DFT results

Formula  Space group  Method  Remark  Result
monoclinic LaAuSe2  C2/m, monoclinic  PBEsol  doubtful  low-frequency dielectric constant 17.4
rhombohedral Li2TlPBr6  R-3, rhombohedral  optPBE-vdW  -  computed energy gap 2.10 eV
hexagonal Tm2In  P6_3/mmc, hexagonal  PET-OMat-S (machine-learned potential)  -  ΔEf -0.35 eV/atom
monoclinic SrMgYWO6  Cm, monoclinic  HSE06  -  mean atomic volume 12.8 Å^3/atom